Calculated properties

A gallium–chlorine defect pair (Ga$_{\mathrm{Zr}}$–Cl$_{\mathrm{O}}$) in m-ZrO$_2$ (charge -1, spin 1/2, on the O site with 3 Zr at a mean 2.09 Å, about C1 symmetry, nucleus: Cl with 1 Ga at 2.34 Å and 2 Zr at 2.51 to 2.54 Å, part of the defect, 2.51 Å from the atom with the most spin) was studied in PBEsol on HSE06 geometries (remark: this charge is never the stable one; the isotropic part lacks core polarization; in a test radical the isotropic part was over 25% off the all-electron value), where its isotropic part of the ³⁵Cl hyperfine interaction equals -1.20 MHz and its ³⁵Cl dipolar hyperfine constant T (A∥ = a$_{iso}$ + 2T) equals 0.44 MHz.